Calculations on the (10-10) MgCdZnS3 surface in P63mc (3.4 Å thick) with EV93 yield an ionization potential of 4.70 eV.
Calculations on neutral manganese on the chromium site (Mn_Cr) in Mn2Cr3AlS8 in R-3m (periodic cell with 28 atoms) with DFT-r2SCAN yield a total spin magnetic moment of the cell of 1 μ_B and a maximum atom-resolved spin moment of 4.263 μ_B.
Calculations on neutral hafnium on the indium site (Hf_In) (site 3 of 3) in ScHf4In5 in P4/mmm (40-atom host supercell, chemical potentials taken from the elemental phases) with MACE-MPA-0 (machine-learned potential) yield a formation enthalpy of 0.09 eV.
With rVV10, we obtain for Hf2VS4Se2 in C2/m a magnetization M of 0.12 μB/atom.
Calculations on the (1 1 0) Mo2RuCu surface in P4mm (6.7 Å thick) with HISS yield a work function Φ of 5.05 eV.
Calculations on Al3GaSb2As2 in Cmm2 with DFT-PBEsol yield a formation energy per atom of -0.22 eV per atom.
With SevenNet-0 (machine-learned potential), we obtain for the (11-20) KAsSeO6 surface in P312 (7.3 Å thick) an E_surf of 0.41 J/m².
Calculations on the neutral boron interstitial (B_i) in Ta5WAl2C4 in P-3m1 (periodic cell with 48 atoms) with HSE12 yield a DOS near EF (about ±0.4 eV) of 0.243 states/eV per atom.
With r2SCAN+D3(BJ), we obtain for TaPt2S2Se4 in Cm a unit-cell edge length a of 12.95 Å, a unit cell dimension b of 3.582 Å, a c-axis length of 8.313 Å, a density of 8.485 g/cc, a mean nearest-neighbor separation of 2.457 Å and a β angle of the conventional unit cell of 105.1 °.
Calculations on BeAg2SnS4 in I-4 with PET-OMat-S (machine-learned potential) yield an average volume per atom of 21.6 Å³ per atom.
With DFT-r2SCAN, we obtain for a calcium-on-strontium substitution (Ca_Sr) (4-fold site) in SrHfO3 in Cmcm (on 1 of 8 sublattice sites) a substitution energy E_sub of 0.17 eV.
With DFT-r2SCAN, we obtain for MgZnGa6 in P4/mmm a DOS near EF (about ±0.4 eV) of 0.351 states/eV per atom.